Simulation summary

formula, symmetry, system, theory, remark, result
"Si(100)-(2×1), with one Cl on each dimer atom", -, "etch step ClF(g) → Cl (on the site's neighbour Si and a further Si) + F (on the site's own Si), with the surface's Si-Si parted, and Si-Cl formed (the first reaction of ClF near the Si-Si dimer bond of (*Si)2(*SiCl)SiCl), 1.18 nm² cell", HSE06-D3(BJ)//r2SCAN+rVV10, "a state is metallic, and so sensitive to the k-mesh; its electronic state is in doubt; its k-points omit Γ, so the gap may be too wide", "calculated E_gap (thin slab, incl. surface states, TS) 0.04 eV"
"gallium zinc oxide (amorphous, 1 Ga per 5 Zn)", -, "Zn atom (bonded to 4 O and 1 H; to 4 O without the defect; 1.77 Å from the defect) at an O vacancy holding two H (charge 0; as two H on metals; the missing O was bonded to 4 Zn; nearest metals Zn at 2.0 Å, Zn at 2.1 Å, Zn at 2.4 Å, Zn at 2.8 Å and Zn at 2.9 Å)", HSE06 on r2SCAN geometries, such values missed their lab check; a learned potential made the glass; includes a lasting rearrangement of the glass, ⁶⁷Zn C_Q 12.2 MHz
SiF3CH3 adsorbed on Si/Ti-terminated C54-TiSi2(131) (axes a < b < c), -, -, rev-vdW-DF2, -, change in zero-point energy upon adsorption 0.01 eV; Bader net charge Q_ads -0.06 e; Δφ on adsorption at 1.11 nm² per adsorbate -0.41 eV; highest adsorbate normal-mode frequency (harmonic approximation) 3035 cm⁻¹
β-trisilicon tetranitride, P6₃/m, "B-P pair (BSi–PSi), charge +1, C1 symmetry, local vibrational mode: the 2nd highest of 2 found about its light atoms, in a phonon gap", r2SCAN, "its lab check passed, but had no case like this; the defect has a further local mode, which wasn't calculated; may lie within the host's longitudinal optical band", ¹¹B→¹⁰B isotope shift of the harmonic frequency for the defect's B atom 2.7 cm⁻¹; harmonic wavenumber shift Δν for ¹⁵N-for-¹⁴N substitution at one nitrogen atom 1.65 Å from the defect's phosphorus -7.1 cm⁻¹
bare monoclinic HfO2(-111), -, "surface O atom (bonded to 3 Hf, and to Ta of the adsorbate; 0.3 Å below the adsorbate-free surface's top heavy atom) beside the adsorbed product of the step Ta(NMe2)5 → Ta(NMe2)4* + NMe2*, coverage 0.76 per nm²", r2SCAN on r2SCAN+rVV10 geometries, the product may have lower forms, "Bader atomic charge q(O) in the electronic ground state -1.37 e; final-state Bader charge of O, including the core-hole charge -0.84 e"
dissociation of adsorbed CH₂CH into CH₂C* and H* on Al-terminated Ni₂Al₃(101̄1), -, -, rev-vdW-DF2, this method missed its lab check, E_a from the adsorbed reactant 0.75 eV
MgZnSe₂, P4̄m2, "As on the Se site (AsSe), an ordered alloy", HSE06, not checked against measurements, "spectral width of the emission at T = 300 K (e⁻ capture, initial q = 0) 0.42 eV"
"indium gallium oxide (amorphous, 3 In per 1 Ga)", -, "In atom (bonded to 6 O; 3.14 Å from the defect) at interstitial H (charge -1; as a hydroxyl; nearest metals In at 2.5 Å, Ga at 2.7 Å, In at 2.8 Å, In at 2.8 Å and In at 3.1 Å)", LAK on r2SCAN geometries, "such values missed their lab check, which had only other elements; a learned potential made the glass; metals trap two of the electrons, and in HSE06 such forms are almost never as stable as charge +1; the sign means little, as η is near 1", QCC C_Q for In-115 -200 MHz